{"formula": "cubic Si4GeC3", "sg": "P-43m, #215", "case": "Sn_Si, on 1 of 16 sublattice sites", "xc": "DFT (PBE)", "cell length a [Å]": 4.726, "average distance from the dopant site to its 4 nearest neighbors [Å]": 2.275, "ΔV/V (per-atom volumes) [%]": 2.587}